DFT results

We ran a hydrogen-like model (on r²SCAN's band mass) on the point defect Li_Be in ZnBe2Se3 [Cc] (remark: a hydrogen-like estimate) and found that its defect's acceptor level, above the valence-band top is 0.10 eV and its defect's deepest level, from the nearer band edge is 0.10 eV.
We ran r²SCAN, against HSE06's band edges on the point defect Mn_Pt in PtN2 (platinum pernitride) [Pa-3] and found that its defect's acceptor level, above the valence-band top is 1.54 eV and its defect's deepest level, from the nearer band edge is 0.91 eV.
We ran r²SCAN, against HSE06's band edges on the point defect Ge_P in ZnAlPS [R3m] and found that its defect's acceptor level, above the valence-band top is 1.19 eV and its defect's deepest level, from the nearer band edge is 1.19 eV.
We ran r²SCAN, against HSE06's band edges on the point defect Mg_Al in Ga3AlN4 [Pm] and found that its defect's acceptor level, above the valence-band top is 0.51 eV and its defect's deepest level, from the nearer band edge is 0.51 eV.
We ran a hydrogen-like model (on r²SCAN+rVV10's band mass) on the point defect C_N in Th3AsN3 [R3m] (remark: a hydrogen-like estimate) and found that its defect's acceptor level, above the valence-band top is 0.01 eV and its defect's deepest level, from the nearer band edge is 0.01 eV.
We ran a hydrogen-like model (on r²SCAN's band mass) on the point defect Cd_Ga in In3GaP4 [P-43m] (remark: a hydrogen-like estimate) and found that its defect's acceptor level, above the valence-band top is 0.05 eV and its defect's deepest level, from the nearer band edge is 0.05 eV.
We ran a hydrogen-like model (on r²SCAN's band mass) on the point defect As_i in SnGe2Si [I-42d] (remark: a hydrogen-like estimate) and found that its defect's acceptor level, above the valence-band top is 0.01 eV and its defect's deepest level, from the nearer band edge is 0.01 eV.
We ran r²SCAN, against HSE06's band edges on the point defect Co_Si in Cu2ZnSiTe3S [Cm] and found that its defect's acceptor level, above the valence-band top is 0.46 eV, its defect's deepest level, from the nearer band edge is 0.46 eV, its peak of the defect's emission is 0.58 eV and its defect's classical barrier to capture is 1.19 eV.
When the point defect Si_P in Be2Sn2AsP3 [C2] is calculated with r²SCAN, against HSE06's band edges, the defect's acceptor level, above the valence-band top is 0.22 eV and the defect's deepest level, from the nearer band edge is 0.22 eV.
When the point defect Ni_B in AgBO2 (silver metaborate) [Cc] is calculated with r²SCAN, against HSE06's band edges, the defect's acceptor level, above the valence-band top is 0.80 eV, the defect's deepest level, from the nearer band edge is 0.80 eV, the peak of the defect's emission is 1.32 eV and the defect's classical barrier to capture is 0.68 eV.
When the point defect Ca_In in InP (indium phosphide) is calculated with r²SCAN+rVV10, against HSE06's band edges, the defect's acceptor level, above the valence-band top is 0.09 eV and the defect's deepest level, from the nearer band edge is 0.09 eV.
We ran r²SCAN, against HSE06's band edges on the point defect F_i in Si(CN2)2 (silicon dicarbodiimide) [Pn-3m] and found that its defect's acceptor level, above the valence-band top is 2.50 eV and its defect's deepest level, from the nearer band edge is 2.50 eV.